DFT results

Calculations on ScPd5Se (001) in P4/mmm with r²SCAN yield an adsorption energy of H by r2SCAN of -0.57 eV, an adsorption energy of CO by r2SCAN of -1.32 eV and an adsorption energy of H less that of CO by r2SCAN of 0.75 eV.
With r²SCAN, we obtain for TlCu2Te2 (001) in I4/mmm an adsorption energy of H by r2SCAN of 0.84 eV, an adsorption energy of OOH by r2SCAN of 3.856 eV and an adsorption energy of H less that of OOH by r2SCAN of -3.02 eV.
With r²SCAN, we obtain for the (001) surface of CaMn2Ge2 in I4/mmm an adsorption energy of H by r2SCAN of -0.257 eV, an adsorption energy of CO by r2SCAN of -0.58 eV and an adsorption energy of H less that of CO by r2SCAN of 0.32 eV.
With r²SCAN, we obtain for the (111) surface of Pd13Hg3 in Amm2 an adsorption energy of H by r2SCAN of -0.72 eV, an adsorption energy of O by r2SCAN of 1.03 eV and an adsorption energy of H less that of O by r2SCAN of -1.75 eV.
Calculations on the (001) surface of Zr2AlGe in Amm2 (slab: large) with r²SCAN yield an adsorption energy of H by r2SCAN of -0.61 eV.
With r²SCAN, we obtain for V11Al4 (100) in P42/mnm an adsorption energy of H by r2SCAN of -0.99 eV, an adsorption energy of Cl by r2SCAN of -2.60 eV and an adsorption energy of H less that of Cl by r2SCAN of 1.61 eV.
Calculations on Hf2NiGa3 (20-1) in Cm with r²SCAN yield an adsorption energy of H by r2SCAN of -0.50 eV, an adsorption energy of N by r2SCAN of -1.95 eV and an adsorption energy of H less that of N by r2SCAN of 1.45 eV.
Calculations on ScZr3 (111) in Pm-3m (slab: large) with r²SCAN yield an adsorption energy of H by r2SCAN of -1.19 eV.
With r²SCAN, we obtain for ScZr2N3 in Immm an adsorption energy of H by r2SCAN of -0.25 eV, an adsorption energy of OH by r2SCAN of -1.664 eV and an adsorption energy of H less that of OH by r2SCAN of 1.41 eV.
With r²SCAN, we obtain for Zr2ZnN (150) in Cmcm an adsorption energy of H by r2SCAN of -0.82 eV.
Calculations on Hf4PdCu (010) in Cmmm with r²SCAN yield an adsorption energy of H by r2SCAN of -0.87 eV, an adsorption energy of N by r2SCAN of -3.70 eV and an adsorption energy of H less that of N by r2SCAN of 2.831 eV.
With r²SCAN, we obtain for the (210) surface of SrNi10P6 in Pnma an adsorption energy of H by r2SCAN of -0.688 eV.
With r²SCAN, we obtain for Ti5Ga3 (001) in I4/mcm an adsorption energy of H by r2SCAN of -1.20 eV, an adsorption energy of N by r2SCAN of -3.18 eV and an adsorption energy of H less that of N by r2SCAN of 1.98 eV.
Calculations on MnSi2 (101) in P4/mmm with r²SCAN yield an adsorption energy of H by r2SCAN of -0.46 eV, an adsorption energy of S by r2SCAN of -1.45 eV and an adsorption energy of H less that of S by r2SCAN of 0.99 eV.
Calculations on the (110) surface of Ta4MoAs4 in I4/m (slab: large) with r²SCAN yield an adsorption energy of H by r2SCAN of -0.266 eV.
Calculations on NbGe in P213 with r²SCAN (remark: −0.72 eV on another face) yield an adsorption energy of H by r2SCAN of -0.453 eV.